compound & space group & case & functional & remark & result \\
\hline
amorphous indium gallium zinc oxide with an atomic ratio of In:Ga:Zn = 2:3:1 & - & In atom (bonded to 6 O; 2.86 Å from the defect) at interstitial H (charge -1; as a hydroxyl; nearest metals Ga at 2.3 Å, Ga at 2.3 Å, Ga at 2.7 Å, In at 2.8 Å and In at 2.9 Å) & r2SCAN & not checked against measurements; a learned potential made the glass; metals trap two of the electrons, and in HSE06 such forms are almost never as stable as charge +1; without the cell's charged background, about 0.2 eV higher per unit of positive charge; with the core hole its sign may differ & initial-state In 1s core-level binding energy shift relative to the In average in the defect-free film 0.04 eV; In 1s binding energy shift in the initial-state approximation, relative to the same atom without the defect 0.27 eV \\
adsorbate-free Ru(0001) & - & band of the C-C stretch of CH3 bonded to C (mixed with the rock of CH3 bonded to C; symmetric N-C stretch of CH bonded to two C and N; the 2nd highest in wavenumber of 4 such; one mode per cell) at the reacting site after the step SiH3(NiPr2) → SiH3* + NiPr2*, computational cell 1.0 nm² in area & PBEsol & the product may have lower forms & average length of the bonds undergoing the stretching vibration 1.522 Å \\
aqueous-phase SiH₂(NH₂)-H & - & before the bond indicated by the dash is attacked & B3LYP-D4/C-PCM & - & r(Si–H_leaving) 1.484 Å \\
HF-mediated Si–N bond scission in the SiCN model cluster SiF₃-NHCH₃ in water & - & 3 additional explicit water molecules, 1 M etchant, associative mechanism & ωB97M-V/C-PCM//B3LYP-D4 & this method missed its lab check; in ωB97M-V/SMD it lies below a neighboring minimum, so is no barrier from that side & Gibbs free energy of TS2 (2 H transfers) relative to the separated reactants at 25 °C 5.3 kJ/mol \\
amorphous indium gallium zinc oxide with an atomic ratio of In:Ga:Zn = 3:1:2 & - & O atom (bonded to 3 In and 1 Ga; 3.79 Å from the defect) at two interstitial H from a split H2 (charge 0; as one H on metal and a hydroxyl; the metals nearest to either H are Zn at 1.6 Å, Zn at 1.9 Å, Ga at 2.3 Å, Zn at 2.5 Å and In at 2.7 Å) & r2SCAN & such values missed their lab check; a learned potential made the glass; includes a lasting rearrangement of the glass; the sign means little, as η is near 1 & ¹⁷O quadrupole coupling constant (C_Q) -3.07 MHz; EFG asymmetry parameter η 0.94 \\
bare Cu(111) & - & F atom (bonded to S; F-S 1.57 Å; one of 2 alike) of intact adsorbed SF4, coverage 1.14 per nm² & r2SCAN ΔSCF on r2SCAN+rVV10 geometries & its lab check passed, but had no case like this & F 1s BE (vs. EF, one-point calibration to experiment) 686.51 eV \\
clean Si₀.₅Ge₀.₅(100)-p(2×2) with buckled dimers & - & O atom (bonded to 2 Si of the surface) of reacted RuO4 (split into ORu (on Ge and Si), 2 × O (on Ge and Si) and O (on Si)), surface concentration Γ = 0.82 nm⁻² & r2SCAN ΔSCF on r2SCAN+rVV10 geometries & not checked against measurements; one random arrangement of the alloy; other products may be lower & chemical shift ΔEb of the oxygen 1s binding energy relative to oxygen bonded to ruthenium in RuO₄ vapour -2.85 eV; initial-state contribution to the O 1s core-level shift relative to O bonded to Ru in gas-phase RuO₄ -1.31 eV; final-state term of ΔBE(O 1s) vs. gas-phase RuO₄ (reference O bonded to Ru) -1.54 eV \\
orthorhombic C1 N4 Si2 & Aea2 & substitutional vanadium on the C site & HSE06 & less sure for a partly filled d or f shell; the carriers may be the host's own; a charge may not be stable; the host's gap may be too narrow; this method missed its lab check & charge-state transition level (2−/3−) referenced to the VBM 5.36 eV; charge-state transition level (2−/3−) under the CBM 0.42 eV \\
clean (2×2)-reconstructed GaAs(111)A surface & - & reaction GaCl(g) → GaCl* (adsorption of a growth species), slab model with a 1.66 nm² lateral cell & r2SCAN+rVV10 & not checked against measurements & adsorption energy Ead (more negative means stronger binding) -0.03 eV \\
fluorinated monoclinic HfO2(001), with 7.6 bridging F per nm² & - & surface O atom (bonded to 2 Hf, and to Hf of the adsorbate; 0.2 Å below the adsorbate-free surface's top heavy atom) beside intact adsorbed Hf(NMe2)4, coverage 0.95 per nm² & r2SCAN on r2SCAN+rVV10 geometries & one of several forms of this termination; the surface is metastable, as it has a lower form & ground-state Bader charge of O -1.29 e; QTAIM charge of O in the presence of the core hole, including the hole's charge -0.78 e \\
Si(111) with one F bonded to every outermost Si atom & - & etch step (*Si)3Si• + PF5(g) → (*Si)3SiF + PF4(g) (the dangling bond taking F from PF5), periodic surface cell, 1.15 nm² in area & transition-state theory on HSE06-D3(BJ)//r2SCAN+rVV10 with a ωB97M-V cluster correction & r2SCAN+rVV10 missed its lab check on barriers; semilocal DFT tends to lower or remove radicals' barriers & log10 k_ads→TS (s⁻¹) at 25 °C, adsorbed state as reactant -5.5; log10 k_ads→TS (s⁻¹) at 250 °C, adsorbed state as reactant 2.0 \\
(Y, P) co-doped monoclinic HfO₂ (P21/c) with 6.25% Y and 6.25% P on the cation sites & - & fully relaxed Hf₂₈Y₂P₂O₆₄ supercell, one special quasi-random structure & r2SCAN+rVV10 & not checked against measurements & Hill-averaged bulk modulus 189 GPa; modulus of rigidity (Hill average) 86 GPa \\
amorphous indium gallium zinc oxide with an atomic ratio of In:Ga:Zn = 1:4:1 & - & Zn atom (with a share of the trapped electrons; neighbours O at 1.89, 1.95 and 2.09 Å; nearest metal In at 2.61 Å; 3.49 Å from the defect) at interstitial H (charge -1; as a hydroxyl; nearest metals Ga at 2.3 Å, Ga at 2.5 Å, Ga at 2.5 Å, Ga at 2.9 Å and In at 3.3 Å) & r2SCAN & not checked against measurements; a learned potential made the glass; metals trap two of the electrons, and in HSE06 such forms are almost never as stable as charge +1; includes a lasting rearrangement of the glass; without the cell's charged background, about 0.2 eV higher per unit of positive charge; with the core hole its sign may differ & initial-state Zn 1s core-level binding energy shift relative to the Zn average in the defect-free film 0.41 eV; Zn 1s binding energy shift in the initial-state approximation, relative to the same atom without the defect 0.19 eV \\
the aqueous cleavage of the Si-H bond of Si(SiH3)2F-H (a cluster model of silicon) by OH⁻ with N(CH3)4⁺ & - & 3 further explicit waters, etchant at 1 mol/L, its parts already together, associative path & PBE0-D3(BJ)/SMD//B3LYP-D4 & this method missed its lab check & relative Gibbs energy of the intermediate adduct (25 °C, separated reactants taken as zero) -17.7 kJ/mol; Gibbs free energy of TS2 (Si–H cleavage and 2 H transfers) relative to the separated reactants at 25 °C 19.2 kJ/mol; Gibbs energy ΔG of the post-reactive complex relative to the reactants at infinite separation (25 °C) -91.7 kJ/mol \\
a-InGaO (In:Ga = 2:1) & - & O atom (bonded to 2 In and 1 Ga; 2.67 Å from the defect) at an O vacancy (charge 0; the missing O was bonded to 2 In and 2 Ga; nearest metals Ga at 1.6 Å, Ga at 1.7 Å, In at 2.6 Å, In at 2.8 Å and Ga at 3.4 Å) & HSE06 on r2SCAN geometries & such values missed their lab check; a learned potential made the glass; includes a lasting rearrangement of the glass & ¹⁷O quadrupole coupling constant (C_Q) 5.15 MHz \\
interstitial H in amorphous In-Ga-Zn oxide (In:Ga:Zn = 10:1:1) & - & 177-atom sample no. 4, Fermi level at the conduction band minimum, against ½H2 & HISS & a learned potential made the glass; not checked against measurements & site-minimum formation energy, charge +1 -1.39 eV \\
α-quartz SiO₂(0001) with a geminal silanol density of 9.7 nm⁻² & - & F atom (bonded to Si; one of 2 alike) of intact adsorbed SiF2, surface concentration Γ = 0.70 nm⁻² & HSE06 ΔSCF on r2SCAN+rVV10 geometries & its lab check passed, but had no case like this & F 1s BE (vs. E_vac of the adsorbate-free surface, one-point calibration to experiment) 691.19 eV \\
wurtzite AlN & P63mc & Re on Al's site, charge -1, spin 5/2, about C3v symmetry, nucleus: Al with 4 N at 1.85 to 1.90 Å, 3.22 Å from the atom with the most spin, mean of 3 alike & PBEsol on HSE06 geometries & - & aluminum-27 nuclear quadrupole coupling eQV_zz/h -2.32 MHz; net unpaired spin inside the atomic Voronoi polyhedron 0.022 electrons \\
orthorhombic Si2 Ti1 & Cmcm & C49 structure with a < c < b, stretched along [100] under uniaxial stress & r2SCAN & past the first instability in r2SCAN & volume change at 15% tensile strain 6.9 %; volume change at 17.5% tensile strain 7.1 %; volume change at 20% tensile strain 7.2 %; volume change at 22.5% tensile strain 6.9 % \\
the reaction SiH3N(CH3)2* → SiH2N(CH3)2* + H* on Si-terminated tetragonal MoSi2(112) precovered with 8.1 Cl per nm² & - & 1.24 nm² cell & harmonic transition-state theory on r2SCAN+rVV10//rev-vdW-DF2 & the same calculation in rev-vdW-DF2 missed its lab check on clean surfaces' barriers; the surface itself rearranges; the layer has a lower arrangement that the search missed; the saddle has no imaginary mode on a rigid slab; may include a further rebuilding of the surface; may be too fast, as any rise to the separated fragments isn't counted & log10(k1/s⁻¹), forward step, T = 200 °C -6.3; log10(k1/s⁻¹), forward step, T = 300 °C -3.2; log10(k1/s⁻¹), forward step, T = 400 °C -1.1 \\
CHC(O)CCHCO on Ir(100) & - & - & rev-vdW-DF2 & - & net Bader charge of the adsorbate -0.74 e; ΔΦ (after minus before adsorption) at one adsorbate per 1.19 nm² 0.43 eV; highest harmonic wavenumber of the adsorbate 3043 cm^-1 \\
gaseous HfF3(OH) & - & name: trifluoro(hydroxo)hafnium & G0W0@ωB97X-D3(BJ)//ωB97X-D3(BJ) & not checked against measurements & ionization energy of occupied level 7, counted from the highest, degenerate levels grouped 31.4 eV; ionization energy of occupied level 8, counted from the highest, degenerate levels grouped 36.0 eV \\
cubic Y₂O₃ & - & substitutional vanadium on the Y site, lowest formation energy configuration for each q & r2SCAN & not checked against measurements & charge-state transition level (0/−) referenced to the VBM 3.45 eV; rate of change with pressure of ET − EV for the (0/-1) level 43 meV/GPa; d[EC − ε(0/-1)]/dP -16 meV/GPa \\
transition state of the gas-phase ligand exchange Hf(N(CH3)2)3Cp + SiH2Cl2 → Hf(N(CH3)2)2CpCl + SiH2ClN(CH3)2 & - & singlet PES & ωB97X-D3(BJ) & - & forming Si–N bond length 1.77 Å; Mayer bond index for the forming Si-N bond 0.95 \\
wurtzite GaN & P6₃mc & substitutional Au on the Ga site, charge -1, spin 1/2, about C3v symmetry, nucleus: N with 3 Ga at 1.92 Å and 1 Au at 2.15 Å, 2.15 Å from the atom with the most spin & PBEsol on HSE06 geometries & - & isotropic hyperfine parameter A_iso of ¹⁴N 25.7 MHz; axial part b of the ¹⁴N hyperfine interaction (A∥ = a_iso + 2b) 13.9 MHz; ¹⁴N nuclear quadrupole coupling constant 1.88 MHz; net unpaired spin inside the atomic Voronoi polyhedron 0.286 electrons \\
a-GaZnO (Ga:Zn = 5:1) & - & O atom (bonded to 2 Ga and 1 Zn; 3.06 Å from the defect) at an O vacancy with one H 2.2 Å away (charge -1; as H on metal; the missing O was bonded to 2 Ga and 1 Zn; the metals nearest to the vacant site are Ga at 1.6 Å, Ga at 1.7 Å, Zn at 2.4 Å, Ga at 3.0 Å and Ga at 3.1 Å) & r2SCAN & such values missed their lab check; a learned potential made the glass; metals trap two of the electrons & ¹⁷O quadrupole coupling constant (C_Q) 6.25 MHz; EFG asymmetry parameter η 0.39 \\
oxygen vacancy (V_O) in amorphous indium tungsten zinc oxide with In:W:Zn = 3:1:2 & - & - & r2SCAN & a learned potential made the glass; probably too shallow; leaves out levels buried in the valence band; some of its traps are shallow in r2SCAN, and may ionise in a larger cell & standard deviation over sites of the occupied Kohn-Sham defect level, charge 0 0.45 eV \\
monoclinic Ga₂O₃ & - & substitutional Mo on the Ga site, charge +1, spin 1, on the Ga site with 6 O at a mean 2.00 Å, about C1 symmetry, nucleus: Ga with 4 O at 1.82 to 1.87 Å, 3.4 Å from the atom with the most spin & r2SCAN on HSE06 geometries & - & net unpaired spin inside the atomic Voronoi polyhedron 0.006 electrons \\
(101̄0)-oriented β-Si₃N₄ with 4.5 NH₂ and 4.5 NH surface species per nm² & - & band of the wag of NH2 bonded to Si (mixed with the motion of the slab's own bonds; 6 modes per cell) at the reacting site before the step N-H* + HfCl4 → N-HfCl3* + HCl, computational cell 1.3 nm² in area & r2SCAN+rVV10 & such values missed their lab check in r2SCAN+rVV10; less sure, as it couples to atoms that were held & intensity-weighted band centre (harmonic) 697 cm^-1 \\
one extra Ti atom in 7% F fluorosilicate glass (SiOF) & - & charge state q = +1, lowest-energy site per supercell, averaged over supercells & r2SCAN & this method missed its lab check; the glass is a bond-switching model & nearest-neighbor distance of Ti 1.75 Å \\
In-O bond breaking in In(OH)₂(H₂O)-OZn(OH)(H₂O)₂ by aqueous HF, as a cluster model of an oxide of In, Ga, Zn or Sn (IGZO, ITO and the like) & - & pathway with the entering group first bound to the metal, at 1 M etchant with 3 more explicit waters & ωB97M-V/C-PCM//B3LYP-D4 & this method missed its lab check; includes the metal's uptake of water; the metal may hold too few waters; forms with a further bridge, which can be much lower, were left out & Gibbs free energy of the reactant complex relative to the separated reactants at 25 °C -54.3 kJ/mol; ΔG of TS1 for In-F bond formation at 25 °C with respect to the separate reactants -30.7 kJ/mol; Gibbs free energy change from the separated reactants to the bond-intact intermediate bearing a new non-water ligand on the metal center at 25 °C -56.0 kJ/mol; Gibbs free energy change ΔG on going from the separated reactants to the second TS (In–O scission) at 25 °C -29.2 kJ/mol; Gibbs energy ΔG of the post-reactive complex relative to the reactants at infinite separation (25 °C) -44.6 kJ/mol \\
O vacancy near the interface of nitrided SiO2 on 4H-SiC(11-20) & - & 2.0 Å into the amorphous SiO2 from interface 1, at a site bonded to 2 Si, Fermi level at the VBM of 4H-SiC, against O2 molecules & r2SCAN & one site in one model; not checked against measurements & E^f (q = +2) 6.63 eV; E^f (q = +1) 6.70 eV; E^f (q = 0) 5.58 eV \\